DFT results

optB86b-vdW on r²SCAN geometries run on ScAl in Pm-3m, dissolved Ag, rich limits set by the pure elements or spontaneous vacancies, ignoring other compounds (remark: the same calculation in r2SCAN missed its lab check; this route is in doubt) finished: Sc-rich equilibrium activation enthalpy of diffusion via V_Sc, with its most stable site as the zero of energy = 4.03 eV, equilibrium activation energy for diffusion by the Al vacancy mechanism, relative to its most stable site (Sc-rich limit) = 2.96 eV, equilibrium activation energy for diffusion by the Sc vacancy mechanism, relative to its most stable site (Al-rich limit) = 1.64 eV, Al-rich equilibrium activation enthalpy of diffusion via V_Al, with its most stable site as the zero of energy = 4.37 eV